Calculated properties

breithauptite (nickel monoantimonide), (11-20) surface plane, 7.8 Å thick film by r2SCAN+rVV10 -> calculated E_gap 0.00 eV
hexagonal Na3I2Br(11-20) slab (P-6m2, #187), 6.5 Å thick film by GGA-PBEsol -> average distance from each atom to its closest neighbor 2.953 angstrom, geometric slab thickness excluding atomic radii 4.513 angstrom, closest atom–atom distance 2.804 angstrom
orthorhombic CoPtGeSi (Pmc2_1, #26) by r²SCAN -> formation enthalpy -0.44 eV per atom
Be2MnCo (Fm-3m), (110) surface, 3.7 Å film by GGA-PBE -> N(E) within ~0.2 eV of E_F 0.615 states/eV per atom, spin polarization near the Fermi level -32.20 %, maximum local spin moment 3.190 μ_B
BaLa2Cl8 (C2/m), (100) surface, 4.2 Å film by GGA-PBEsol -> average distance from each atom to its closest neighbor 2.831 angstrom, geometric slab thickness excluding atomic radii 3.324 angstrom, closest atom–atom distance 2.747 angstrom
SrSnP, (100)-oriented film, approximately 9 Å thick, indexed in the ordered unit cell, with Bi on the outermost Sn sites by r²SCAN (remark: doubtful) -> N(E) within ~0.2 eV of E_F 0.348 states/eV per atom
orthorhombic FeTeS (Pmn2_1, #31) by PET-OMat-S (machine-learned potential) -> bulk modulus K 109 GPa
hexagonal boron nitride (BN) (P-6m2, #187), 2D form, 3 layers thick by r2SCAN+rVV10 -> hole conductivity effective mass (directional harmonic mean) 2.234 m_0
tetragonal Ta4CN2 (I4/mmm, #139), O-on-N substitution (O_{N}), 10% O substitution by r²SCAN -> N(E) within ~0.4 eV of E_F 0.388 states/eV per atom
As2Te3, Se substituting for As (6-fold site) in a sheet, 1 in 12 by GGA-PBEsol (remark: doubtful) -> energy of substitution 0.82 eV
rock-salt LuBi (Fm-3m) by optB86b-vdW (remark: doubtful: it includes the strain energy of another functional's geometry) -> formation enthalpy -0.73 eV per atom
tetragonal lithium nitride hydride (Li4NH) (I4_1/a, #88), (001) surface plane, 7.4 Å thick film by GGA-PBEsol -> CBM depth below vacuum 1.46 eV
cubic ordered Ta0.75Nb0.25 (Fm-3m, #225), W-on-Ta substitution (W_{Ta}) (next to 4 Nb and 4 Ta), 1/24 substitution by GGA-PBEsol -> energy of substitution -0.14 eV
rhombohedral GeSb2Se2Te2 (R3m, #160), 2D form, layer count 1 by r²SCAN (remark: doubtful) -> VBM depth below vacuum 5.31 eV
tetragonal ordered Sc0.6In0.2Al0.2N (I4mm, #107) by GGA-PBEsol -> calculated E_gap 0.27 eV
tetragonal CaCo2P2(100) slab (I4/mmm, #139), 3.8 Å thick film by GGA-PBEsol -> WF 4.04 eV
triclinic In3Al3P5As (P1, #1) by GGA-PBE -> a-axis length 4.067 angstrom, b 7.054 angstrom, c-axis lattice parameter 10.78 angstrom, crystallographic density D_x 3.799 g/cc, average distance from each atom to its closest neighbor 2.441 angstrom, average nearest-neighbor distance around Al (CN = 4) 2.414 angstrom
trigonal ordered Ga0.5Al1.5BN3 (P31m, #157), Hg-on-B substitution (Hg_{B}), 25% Hg substitution by GGA-PBEsol -> a-axis length 5.256 angstrom, c-axis lattice parameter 4.882 angstrom, mean dopant–neighbour distance over the 4 closest atoms 2.209 angstrom, lattice volume change on a per-atom basis 9.029 %
monoclinic Ag5PS4ICl (Pm, #6) by GGA-PBE -> mixing enthalpy with respect to Amm2 Ag5PS4Cl2 and Amm2 Ag5PS4I2 -2.304 meV per atom
clinopyroxene magnesium metagermanate by GGA-PBEsol -> formation enthalpy -2.22 eV per atom [experiment: MgGeO3 (phase not stated): formation enthalpy = -1208.3 kJ/mol, or -2.5046 eV/atom (298 K)]
ordered Ta0.5Nb0.5SSe, neutral Se-on-S antisite (Se_{S}) in a sheet, periodic cell with 36 atoms by GGA-PBEsol -> WF 5.02 eV
Nb2W2CN3 (Pm), neutral N vacancy (site 1 of 3), 24-atom cell, from the pure elements by PET-MAD-S 1.6 (machine-learned potential) -> energy of formation 2.05 eV
rutile-type calcium dibromide, neutral Cu interstitial (Cu_{i}), supercell of 24 atoms, under bromine-rich conditions by r²SCAN -> energy of formation 3.35 eV
tetragonal Nb2VB3 (I4/mmm, #139) by GGA-PBEsol (remark: doubtful: it includes the strain energy of another functional's geometry) -> formation enthalpy -0.49 eV per atom